{"compound": "Th2O2S", "space_group": "P-3m1", "method": "r2SCAN meta-GGA", "magnetic moment per atom [μ_B/atom]": 0.00}
{"compound": "In4Mn3Cd2Bi2Te8", "space_group": "Pmm2", "method": "r2SCAN+rVV10", "E_form [eV atom⁻¹]": -0.37}
{"compound": "Fe2O(AsO4)", "space_group": "C2/m", "method": "a test of r2SCAN+U's magnetic order (no splitting calculated)", "remark": "not an altermagnet", "HSE06 mean altermagnetic band splitting [eV]": 0.000}
{"compound": "V5Ba2SbAs4", "space_group": "I4/m", "method": "r2SCAN meta-GGA", "remark": "the magnetic order is undecided", "magnetic moment per atom [μ_B/atom]": 0.08}
{"compound": "Mn3ClF5", "space_group": "Cmmm", "method": "r2SCAN+U", "max. atomic moment [μB]": 4.30, "μ_0M_s [T]": 0.00, "ferromagnetic stabilization energy relative to the lowest competing magnetic order [meV per magnetic atom]": -20}
{"compound": "Ir2TiO7", "space_group": "C2/c", "method": "r2SCAN+rVV10", "E_form [eV atom⁻¹]": -1.55}
{"compound": "Y2SrSe4", "space_group": "P2/m", "method": "the learned potential PET-MAD, at its own relaxed structure and not DFT's", "MLIP-relaxed volume [Å³/atom]": 30.35, "MLIP formation energy (MLIP-relaxed structures) [eV atom⁻¹]": -2.256, "ΔE_MLIP vs. competing phases (all phases MLIP-relaxed) [meV/atom]": 33}
{"compound": "AlHg3CuO5", "space_group": "P21", "method": "r2SCAN meta-GGA", "ρ [g/cc]": 9.15, "ΔE vs. competing phases [meV/atom]": 33, "E_coh [eV atom⁻¹]": 3.46}